Simulation summary

MS0 gives the (001) surface of MgTl2Cl4 (C2/m) (15.1 Å film) an electron affinity of 2.50 eV.